the reaction NH2NH* → NHNH* + H* on Ru(0001) precovered with 11.8 O per nm², 1.02 nm² cell by harmonic transition-state theory on r2SCAN+rVV10//rev-vdW-DF2 (remark: the same calculation in rev-vdW-DF2 missed its lab check on clean surfaces' barriers) => log10 k_fwd (s⁻¹) at 200 °C -3.9, log10 k_fwd (s⁻¹) at 300 °C -1.0, log10 k_fwd (s⁻¹) at 400 °C 1.2, log10 of the reverse rate coefficient in s⁻¹ per surface site at 300 °C, for unit coverages of the reacting species 6.4
decomposition of adsorbed BC to B and C adatoms on the Si-terminated (111) face of CoSi2 by harmonic transition-state theory on rev-vdW-DF2 (remark: this method missed its lab check on barriers; the surface itself rearranges) => log10 of the reverse rate coefficient in s⁻¹ per surface site at 300 °C, for unit coverages of the reacting species 7.9
CH2CHO* + O* → CH2CO* + OH* on Ir(111) by RPBE//rev-vdW-DF2 (remark: not checked against measurements) => reaction energy at infinite separation of the adsorbed species -0.13 eV
an adlayer of OH on Si-terminated NbSi2(10-12), 1.53 nm² cell by optB88-vdW//rev-vdW-DF2 (remark: not checked against measurements; the surface itself rearranges; at best metastable in rev-vdW-DF2; may be far too high, as forms that rebuild the surface were set aside) => mean formation energy per adsorbate at 19.6 per nm², against H2O(g) and H2(g) -0.96 eV